## O dangling bond (backed by one Si) with added F near the interface of SiO2 on Si0.75Ge0.25(001) strained to Si, 5.4 Å into the a-SiO2 from interface 1
hybrid DFT (HSE06) results
remark: one site in one model; the site was built around H, so may be tight; a lower structure may be missing; the passivant doesn't stay bonded at the defect; the defect moves or rebonds away from this site; not checked against measurements
passivation reaction energy (negative if exothermic) exchanging atoms with F2 molecules (Fermi level at mid-gap of Si0.75Ge0.25): -1.57 eV
passivation reaction energy (negative if exothermic) from HF, releasing 1/2 H2 (Fermi level at mid-gap of Si0.75Ge0.25): 1.34 eV

## C dangling bond (backed by three Si, a C adatom over a second-layer C) with added F near the interface of SiO2 on the polar faces of 4H-SiC (model 2), depth 0.4 Å in a-SiO2 from interface 1, on Si-face 4H-SiC (0001)
DFT (r2SCAN) results
remark: one site in one model; the site was built around H, so may be tight; a lower structure may be missing; not checked against measurements
passivation reaction energy (negative if exothermic) exchanging atoms with F2 molecules (Fermi level at mid-gap of 4H-SiC): -3.19 eV
passivation reaction energy (negative if exothermic) from HF, releasing 1/2 H2 (Fermi level at mid-gap of 4H-SiC): -0.38 eV

## N dangling bond (back-bonded to two Si atoms) with added F near the Si3N4/Si(001) interface, 4.4 Å into the a-Si3N4 from interface 1
DFT (r2SCAN) results
remark: one site in one model; the site was built around H, so may be tight; a lower structure may be missing; not checked against measurements
passivation reaction energy (negative if exothermic) exchanging atoms with F2 molecules (Fermi level at mid-gap of Si): -0.80 eV
passivation reaction energy (negative if exothermic) from HF, releasing 1/2 H2 (Fermi level at mid-gap of Si): 2.01 eV

## near-interface Si dangling bond (three N neighbours) with an extra F, Si3N4 on GaN(1-100), 5.0 Å into the a-Si3N4 from interface 2
HISS results
remark: one site in one model; the site was built around H, so may be tight; a lower structure may be missing; not checked against measurements
passivation reaction energy (negative if exothermic) exchanging atoms with F2 molecules (Fermi level at mid-gap of GaN): -3.89 eV
passivation reaction energy (negative if exothermic) from HF, releasing 1/2 H2 (Fermi level at mid-gap of GaN): -0.85 eV

## oxygen vacancy with incorporated fluorine near the interface between amorphous Hf0.5Zr0.5O2 and the amorphous SiO2 beneath it, 0.3 Å into the a-Hf0.5Zr0.5O2 from interface 1
DFT (r2SCAN) results
remark: one site in one model; a lower structure may be missing; not checked against measurements
passivation reaction energy (negative if exothermic) exchanging atoms with F2 molecules (Fermi level at mid-gap of amorphous Hf0.5Zr0.5O2): -5.13 eV
passivation reaction energy (negative if exothermic) from HF, releasing 1/2 H2 (Fermi level at mid-gap of amorphous Hf0.5Zr0.5O2): -2.32 eV

## N vacancy complexed with F near the interface of coherently strained Al0.25Ga0.75N on GaN(0001), 1.6 Å into the Al0.25Ga0.75N from interface 2, the N face, (000-1), of GaN against Al0.25Ga0.75N
DFT (r2SCAN) results
remark: one site in one model; not checked against measurements
passivation reaction energy (negative if exothermic) exchanging atoms with F2 molecules (Fermi level at mid-gap of GaN): -4.68 eV
passivation reaction energy (negative if exothermic) from HF, releasing 1/2 H2 (Fermi level at mid-gap of GaN): -1.86 eV

## a Si dangling bond (backed by three O) with added F near the interface of nitrided SiO2 on Si(110), 6.1 Å into the amorphous SiO2 from interface 1
DFT (r2SCAN) results
remark: one site in one model; the site was built around H, so may be tight; a lower structure may be missing; not checked against measurements
passivation reaction energy (negative if exothermic) exchanging atoms with F2 molecules (Fermi level at mid-gap of Si): -6.19 eV
passivation reaction energy (negative if exothermic) from HF, releasing 1/2 H2 (Fermi level at mid-gap of Si): -3.37 eV